Within Meep, on r2SCAN, Ag₃Sn (space group I4/mmm, no. 139) is found to have a wire-grid polarization extinction ratio (PER) at 193 nm of 9.3 dB and a wire grid polariser transmission at 193 nm of 22 %.